Task: estimate the r2SCAN+rVV10 result for a full inhibitor layer of aniline (bound by aniline + OH* → C6H6N* + H2O) on amorphous InGaZnO4 with 6.9 OH per 100 Å² of surface (grafting density 4.3 molecules/nm², 1.16 nm² simulation cell) (remark: one patch of a glass that a learned potential made; sensitive to the site; the slab has a lower form).
Answer: mean interatomic distance of the N-Ga bonds to the surface 1.88 Å, mean interatomic distance of the N-Zn bonds to the surface 1.96 Å, mean interatomic distance of the N-In bonds to the surface 2.22 Å, mean Bader (QTAIM) charge of a molecule's largest adsorbed fragment -0.57 e and Δμ per cell vs. the uninhibited surface (positive for positive end outward) -0.17 e Å